Computed values

- wurtzite AlN(0001) sandwiched between short-circuited N-terminated WN(0001) electrodes, 8 cation planes thick, NiAs-type WN strained to fit the film, abrupt single-domain model: LDA on r²SCAN+rVV10 geometries (remark: the same calculation in r2SCAN+rVV10 missed its lab check; an electrode reconstructed; sensitive to spin; includes any change in the interface's bonding) change in the electron barrier on polarization switching (pointing away from the electrode minus toward it) -0.08 eV
- N2H4 adsorbed on fluorinated monoclinic HfO2(001) with 7.6 bridging F per nm², coverage 0.95 per nm², intact: r²SCAN+rVV10 (remark: one of several forms of this termination; the surface is metastable, as it has a lower form) deformation energy of the surface 0.50 eV, deformation energy of the adsorbate 0.05 eV, interaction energy of the deformed adsorbate and surface -2.73 eV, nonlocal dispersion term of the adsorption energy -0.29 eV, zero-point energy change on adsorption 0.15 eV, highest harmonic wavenumber of the adsorbate 3492 cm-1
- gas-phase ion-pair formation e⁻ + SiMe(OH)3 → SiMe(OH)2⁺ + OH⁻ + e⁻: CCSD(T)//ωB97X-D3(BJ) (remark: not checked against measurements) thermochemical threshold energy at 0 K 10.41 eV
- polar orthorhombic (Pca21) HfO2 with uncompensated vacancies on 3.12% of the O sites, (111) film at -2% biaxial strain, Hf32O62 cell, uniform polarization reversal through the tetragonal structure: HSE06 on r²SCAN+rVV10 geometries calculated band gap (at the transition state) 2.3 eV
- bare α-Al2O3(0001), reaction MoF6 → MoF5* + F* (dissociative adsorption), 1.37 nm² cell: r²SCAN+rVV10 (remark: the path was followed in a higher electronic state; the surface has already gained unpaired spins) zero-point correction to the adsorption energy before reaction 0.00 eV
- amorphous In-Ga-Zn oxide (In:Ga:Zn = 2:1:1), In atom (bonded to 5 O at 2.06 to 2.29 Å), defect-free, quenched sample 5: DFT-r2SCAN (remark: such values missed their lab check, which had only other elements; a learned potential made the glass) quadrupole coupling C_Q of ¹¹⁵In -203 MHz, field-gradient asymmetry η 0.33
- trigonal YOF, W_Y defect: DFT-HSE06 zero phonon line (hole capture at charge +1) 3.50 eV, relaxation energy (hole capture at charge +1) 1.43 eV, mean phonon energy (hole capture at charge +1) 69 meV, lower bound on the Huang Rhys factor (hole capture at charge +1) 20.6, classical barrier to nonradiative capture (hole capture at charge +1) 0.75 eV, emission peak if radiative (hole capture at charge +1) 2.07 eV
- FSG (SiOF) with 7 at.% F (modeled as Si36F8O68), reaction Si-F + HCl → Si-Cl + HF of one molecule with one Si-F bond, at one 1.58 Å bond picked for a low transition state, with the attacked Si bonded to F at 1.58, O at 1.61, O at 1.61 and O at 1.61 Å, and the leaving F to 1 Si: PBE0-D3(BJ) on r²SCAN+rVV10 geometries (remark: barely checked against measurements; the glass is a bond-switching model; probably about 0.2 eV too low, to judge by coupled cluster on molecules) transition-state energy (relative to the free gas and the empty glass) 1.52 eV, activation barrier (from the molecule's lowest state beside the bond) 1.87 eV
- bare Cu(111), reaction Hf(NMe2)4 → C8H23HfN4* + H* (by C-H scission; Hf(NMe2)4 = tetrakis(dimethylamido)hafnium) at a full inhibitor layer of (dimethylamino)dimethyl(octyl)silane (bound by SiMe2(nOct)(NMe2) → SiC12H28N* + ½ H2; 1.3 per nm²), 1.48 nm² cell, gas at 10 Pa: transition-state theory on optB88-vdW//r²SCAN+rVV10 (remark: not checked against measurements; an unconfirmed saddle; assumes that the H is carried off; the inhibitors move aside, over an unknown barrier; with estimated vibrations) log10 of the net rate per site in s⁻¹, ignoring competing reactions (150 °C) -12.3, log10 of the net rate per site in s⁻¹, ignoring competing reactions (250 °C) -10.9, log10 of the net rate per site in s⁻¹, ignoring competing reactions (350 °C) -9.9
- polar orthorhombic (Pca21) HfO2 with B on 12.5% of the cation sites and compensating vacancies on 3.12% of the O sites, stress-free, one quasi-random Hf28B4O62 cell: DFT-r2SCAN (remark: not checked against measurements) mean optical permittivity 4.37
- the aqueous cleavage of the Si-N bond of SiF3-NH2 (a cluster model of silicon nitride) by water, 3 further explicit waters, in pure water, associative path: r²SCAN-D4/SMD//B3LYP-D4 (remark: this method missed its lab check) Gibbs energy of the reactant complex relative to the separated reactants (25 °C) 18.3 kJ/mol, Gibbs energy of the first intermediate relative to the separated reactants (adduct, 25 °C) 3.6 kJ/mol, Gibbs energy of the second intermediate relative to the separated reactants (adduct, 25 °C) 4.1 kJ/mol, Gibbs energy of the third intermediate relative to the separated reactants (adduct, 25 °C) -52.3 kJ/mol, Gibbs energy of the fourth transition state relative to the separated reactants (Si-N breaks, 25 °C) -17.2 kJ/mol, Gibbs energy of the product complex relative to the separated reactants (25 °C) -86.9 kJ/mol
- cleavage of the Ge–Sn bond by HF in water for the GeH2(OH)-SnH3 cluster model of GeSn, 3 further explicit waters, etchant at 1 mol/L, associative path: LC-ωPBE-D3(BJ)/SMD//B3LYP-D4 (remark: this method missed its lab check) Gibbs energy of the reactant complex relative to the separated reactants (25 °C) 14.9 kJ/mol, Gibbs energy of the first transition state relative to the separated reactants (Ge-F forms and 4 H transfers, 25 °C) 63.2 kJ/mol, Gibbs energy of the first intermediate relative to the separated reactants (adduct, 25 °C) 12.1 kJ/mol, Gibbs energy of the second transition state relative to the separated reactants (Ge-Sn breaks and H transfer, 25 °C) 122.0 kJ/mol, Gibbs energy of the second intermediate relative to the separated reactants (with the bond broken and a new group on the center, 25 °C) 125.3 kJ/mol, Gibbs energy of the third transition state relative to the separated reactants (H transfer, 25 °C) 124.5 kJ/mol
- orthorhombic LaAg2 (space group #74), r2SCAN structure, axes a < b < c: DFT-r2SCAN product ρλ of resistivity and mean free path (constant mean free path, along a) 12.9 ×10⁻¹⁶ Ω m², product ρλ of resistivity and mean free path (constant mean free path, along b) 17.8 ×10⁻¹⁶ Ω m², product ρλ of resistivity and mean free path (constant mean free path, along c) 15.1 ×10⁻¹⁶ Ω m², product ρλ of resistivity and mean free path (constant mean free path, from the conductivity's mean over directions) 15.0 ×10⁻¹⁶ Ω m²
- a 5-atom Ni cluster on Co(0001), unreacted with the surface: r²SCAN+rVV10 (remark: this method missed its lab check) energy of the heaped or upright form less the flat-lying form 1.07 eV
- As-substituted 3C-SiC (F-43m, 1.56% of the C sublattice, dopant concentration 7.6×10²⁰ cm⁻³), periodic array of neutral dopants, at the undoped r2SCAN lattice, no spin-orbit coupling: DFT-r2SCAN (remark: the same calculation in HSE06 missed its lab check) calculated change in the band gap (undoped host with as many electrons in jellium) -0.006 eV, optical effective mass (undoped host with as many electrons in jellium) 0.343 m_e, unscreened plasma energy (undoped host with as many electrons in jellium) 1.74 eV
- amorphous InGaZnO4 of low density (5.53 g/cm³), Zn atom (bonded to 4 O; to 3 O without the defect; 2.18 Å from the defect) at an O vacancy (charge +2; the missing O was bonded to 1 Ga and 2 Zn; nearest metals Zn at 2.2 Å, Ga at 2.3 Å, Zn at 2.5 Å, Zn at 3.1 Å and Ga at 3.7 Å): HSE06 on r²SCAN geometries (remark: such values missed their lab check; a learned potential made the glass) quadrupole coupling C_Q of ⁶⁷Zn -29.7 MHz
- substitutional O at the Si site 3.3 Å below the Ni/Si-terminated NiSi(010) surface, axes b < a < c, O relaxes off the site: rev-vdW-DF2 height of O above the clean surface's top atoms -3.42 Å, displacement of O from the lattice site 0.86 Å, distance from O to the nearest Si 1.83 Å, distance from O to the nearest Ni 2.01 Å, Bader charge of O -1.42 e, largest displacement of a host atom 0.38 Å
- aqueous-phase conversion of [B(HO2)(OH)3]⁻ to [B(O2)(OH)3]²⁻ with release of H⁺, ligand, in any protonation state: peroxide: r²SCAN-D4/SMD//B3LYP-D4 with no outer waters and a literature proton hydration energy (remark: the same calculation in ωB97M-V/SMD missed its lab check; the method's mean absolute error on like measurements is 4.0 log units) pKa at 25 °C 24.3
- oxidative addition RhCl3(g) + NH3(g) → RhH(NH2)Cl3(g): ωB97X-D3(BJ) (remark: a species has a lower, rearranged form) Hirshfeld charge on the Rh in the product 0.48 e
- amorphous In-Ga-Zn-O (In:Ga:Zn = 1:3:2), Ga atom (bonded to 4 O; 3.05 Å from the defect) at an O vacancy holding two H (charge +2; as one H on metal and a hydroxyl; the missing O was bonded to 1 Ga and 3 Zn; nearest metals Ga at 1.7 Å, Zn at 2.1 Å, Zn at 2.2 Å, Zn at 2.7 Å and Ga at 3.0 Å): DFT-r2SCAN (remark: not checked against measurements; a learned potential made the glass; includes a lasting rearrangement of the glass; without the cell's charged background, about 0.2 eV higher per unit of positive charge; with the core hole its sign may differ) initial-state Ga 1s binding-energy shift (relative to its element's mean in the defect-free film) 0.09 eV, initial-state Ga 1s binding-energy shift (relative to the same atom without the defect) 0.22 eV
- 2H-WSe2 (space group P63/mmc), vanadium (V, which isn't a vacancy) on W's site: DFT-HSE06 (remark: not converged with the cell's size; less sure for a partly filled d or f shell; this method missed its lab check) transition level above valence band (0/-1) 0.30 eV, transition level below conduction band (0/-1) 1.22 eV
- gas-phase H⁺ formation via e⁻ + FeH → Fe + H⁺ + 2e⁻: ωB97M-V//ωB97X-D3(BJ) (remark: not checked against measurements) thermochemical threshold energy at 0 K 15.51 eV
- isolated system of one neutral calcium atom and one neutral antimony atom, lowest electronic state found, classical scattering by the repulsive part of the potential, by centre-of-mass energy: scalar-relativistic CCSD(T) (remark: not checked against measurements) momentum-transfer cross section (at 100 eV) 4.86 Å², momentum-transfer cross section (at 300 eV) 2.85 Å², momentum-transfer cross section (at 1000 eV) 1.44 Å², momentum-transfer cross section (at 3000 eV) 0.717 Å²
- CH3COOH(ads) on clean Al(111), coverage 0.91 per nm², intact: r²SCAN+rVV10 deformation energy of the surface 0.25 eV, deformation energy of the adsorbate 3.69 eV, interaction energy of the deformed adsorbate and surface -4.87 eV, nonlocal dispersion term of the adsorption energy -0.25 eV
- monoclinic YAl3N4 (space group #8), Sb_Y defect, an ordered alloy: DFT-r2SCAN distance from the Sb atom to its nearest neighbour, N (charge +2) 1.94 Å, displacement of the Sb atom from the lattice site (charge +2) 0.03 Å, distance from the Sb atom to its nearest neighbour, N (charge +1) 2.01 Å, displacement of the Sb atom from the lattice site (charge +1) 0.24 Å, distance from the Sb atom to its nearest neighbour, N (charge 0) 2.08 Å, displacement of the Sb atom from the lattice site (charge 0) 0.40 Å
- first transition state in the aqueous cleavage of the Si-N bond of Si(OH)F2-NHSiH3 (a cluster model of silicon nitride) by F⁻, 3 further explicit waters, etchant at 1 mol/L, associative path; at this point: Si-O forms and 2 H transfers: B3LYP-D4/C-PCM Si-N distance (bond to the leaving group) 1.739 Å, magnitude of the imaginary frequency 446 cm-1, Si-O distance (forming bond) 1.845 Å, angle between the forming bond and the bond to the leaving group 88 degrees
- the first intermediate in the aqueous oxidation of the Si-Si bond of Si(OH)3-SiH3 (a cluster model of silicon) by H2O2 with HCl, 3 further explicit waters, etchant at 1 mol/L, its parts already together, multistep oxidation; at this point: adduct: B3LYP-D4/C-PCM Si-Si distance (bond to the leaving group) 2.348 Å
- α-AlF3(01-12) at its fivefold site, reaction Al* + 3 F* + THF(g) → Al vacancy + AlF3(THF)(g) at a top Al atom (originally bonded to 5 F), 1.92 nm² cell: rev-vdW-DF2//r²SCAN+rVV10 (remark: not checked against measurements) overall reaction energy per atom removed 3.16 eV
- β-Ga2O3 (C2/m) with Zr on 8.33% of the Ga sites (3.2×10²¹ cm⁻³), periodic array of neutral dopants, site beside 6 O, at the undoped r2SCAN lattice, no spin-orbit coupling: LAK on r²SCAN geometries (remark: the same calculation in HSE06 missed its lab check; the Fermi level is uncertain) Fermi level above the valence band edge 5.175 eV, rise of the absorption edge 1.942 eV
- one CO molecule on free-standing monolayer h-BN with a ten-atom hole (two fused rings) whose 8 rim atoms each carry one H, the relaxed defect's two sides differ, and one is called the upper: transition-state theory on rev-vdW-DF2 on r²SCAN+rVV10 geometries (remark: not checked against measurements; rough, by a factor of ten or more; no tunnelling) log10 of the rate of crossing the barrier through the sheet in s⁻¹ (per opening, from the gas at 1 bar, 25 °C) 3.0, log10 of the rate of crossing the barrier through the sheet in s⁻¹ (per opening, from the gas at 1 bar, 400 °C) 4.9
- amorphous In-Ga-Zn-O (In:Ga:Zn = 4:2:3), O atom (bonded to 1 In, 1 Ga and 2 Zn; 3.47 Å from the defect) at interstitial H (charge -1; as a hydroxyl; nearest metals Zn at 2.3 Å, Zn at 2.3 Å, Zn at 2.5 Å, In at 2.7 Å and In at 3.1 Å): DFT-r2SCAN (remark: such values missed their lab check; a learned potential made the glass; it may ionize in a larger cell; metals trap two of the electrons, and in HSE06 such forms are almost never as stable as charge +1) quadrupole coupling C_Q of ¹⁷O -2.77 MHz, field-gradient asymmetry η 0.86
- β-Si3N4, Ti_Si defect, net spin 1 μB at charge -1 and 2 μB at charge -2: DD-r²SCAN (remark: such values missed their lab check) emission width at 0 K (hole capture at charge -2) 0.55 eV